Simulation summary

Compound  System  Functional  Remark  Result
bare AlN(10-10) surface  ordered monolayer of the thiol C12H26S (R-SH → RS* + H*, R = dodecyl, H* on a surface anion), packing density 3.24 molecules/nm², 1 per supercell  rev-vdW-DF2  not checked against measurements  reaction energy per molecule (from the uncoated surface and the gas, negative if favourable) -3.95 eV; reaction energy per area (from the uncoated surface and the gas, negative if favourable) -12.8 eV/nm²
Hf0.5Zr0.5O2 (polar orthorhombic, Pca2_1) with Y on 6.25% of cation sites and O-site vacancies of which 1.56% of O sites are compensating and 1.56% uncompensated  zero pressure, single Hf15Zr15Y2O62 SQS realization, uniform (no nucleation or domain walls) switching via Pbcm with through-plane O displacement past the cations  r²SCAN+rVV10  -  mean travel of the anions relative to the cations 0.718 Å; effective charge of an anion over its travel -2.02 e
(101) surface of α-cristobalite SiO2 with a single-silanol density of 4.9 nm⁻²  C atom (in C4H11N2, which has no bond to the surface; bonded to 3 H and N; one of 2 alike) of reacted N,N'-dimethylacetamidine (turned into C4H11N2 (with H from the slab, with no bond to the surface)), coverage 0.61 × 10¹⁴ cm⁻²  r²SCAN ΔSCF on r²SCAN+rVV10 geometries  its lab check passed, but had no case like this; other products may be lower  core-level C 1s binding energy (from the vacuum level of the adsorbate-free surface, calibrated to one measured line) 292.04 eV
Si(100)-2×1 saturated with one OH and one H per dimer (OH groups aligned on one side of the row)  band of the N-C stretch of CH3 bonded to N (mixed with the N-C stretch of CH2 bonded to C and N; skeletal bend at Hf bonded to three N and O; the higher in wavenumber of 2 such; 2 modes per cell) at the reacting site after the step O-H* + Hf(NEtMe)4 → O-Hf(NEtMe)3* + HNEtMe, simulation cell of 1.2 nm²  DFT (PBEsol)  the product may have lower forms  mean length of the stretching bonds 1.448 Å